Calculated properties

When Mn$_2$Pt$_3$Al in Cmmm is calculated with r2SCAN, the cell volume per atom is 15 A^3/atom. When In2SnGeBr6 in P4mm is calculated with r2SCAN+rVV10, the cell volume per atom is 36 A^3/atom. When C$_{17}$H$_{14}$BFN$_2$O$_2$ in P2$_1$ is calculated with r2SCAN+rVV10, the cell volume per atom is 9 A^3/atom. When Rb2Li2HfSe4 in C2/m is calculated with r2SCAN+rVV10, the cell volume per atom is 25 A^3/atom.